First-principles data

Within r2SCAN+rVV10, a free-standing (-111) film of 6 cation layers cut from monoclinic (P21/c) HfO2 (with 2 H2O taken up on each face, doped with 1 La for Hf and 1 interstitial H per 44 Å² cell, dopants in the middle layers) (remark: not checked against measurements) is found to have an average change in bond vectors upon doping, cation layer 1 counted inward from the surface, mean over both sides of 0.05 Å, an average change in bond vectors upon doping, cation layer 2 counted inward from the surface, mean over both sides of 0.09 Å and an average change in bond vectors upon doping, cation layer 3 counted inward from the surface, mean over both sides of 0.17 Å.
an isolated slab with 6 metal-atom layers built from bulk ferroelectric Pca21 HfO2 in the (001) orientation (1×2 slab, polar direction c, coverage of 2 OH⁻ (positive face) and 2 H⁺ (negative face) per 52 Å² cell, 1 substitutional Si per cell on the Hf sublattice in the negative face's first cation plane) was studied in r2SCAN+rVV10 (remark: not checked against measurements; includes a lasting rearrangement of the host), where its layer-resolved mean bond-vector change on doping, cation layer 1 from the positive polar surface equals 0.00 Å, its layer-resolved mean bond-vector change on doping, cation layer 2 from the positive polar surface equals 0.01 Å, its layer-resolved mean bond-vector change on doping, cation layer 3 from the positive polar surface equals 0.02 Å, its layer-resolved mean bond-vector change on doping, cation layer 4 from the positive polar surface equals 0.06 Å, its layer-resolved mean bond-vector change on doping, cation layer 5 from the positive polar surface equals 0.31 Å and its layer-resolved mean bond-vector change on doping, cation layer 6 from the positive polar surface equals 0.66 Å.
a free-standing α-Al2O3(01-12) slab (corundum, R-3c) with 8 cation layers ((hkl) relative to a 4.8 Å × 4.8 Å × 13.0 Å cell, 2 × 2 in-plane supercell, adsorbate-free, 1 La on Al sites per 97 Å² cell, dopants in the slab's central layers) was studied in r2SCAN+rVV10 (remark: not checked against measurements), where its average change in bond vectors upon doping, cation layer 1 counted inward from the surface, mean over both sides equals 0.01 Å, its average change in bond vectors upon doping, cation layer 2 counted inward from the surface, mean over both sides equals 0.03 Å, its average change in bond vectors upon doping, cation layer 3 counted inward from the surface, mean over both sides equals 0.07 Å and its average change in bond vectors upon doping, cation layer 4 counted inward from the surface, mean over both sides equals 0.12 Å.